Ti vacancy in a stack of amorphous HfO2 between TiN(001) electrodes, in the electrode's outer plane at interface 1, at a site bonded to 5 N + 1 O, 8.6×10¹³ per cm² by DFT (PBEsol) (remark: one site in one model; not checked against measurements) → formation energy at the electrode's Fermi level (against hcp Ti) 4.69 eV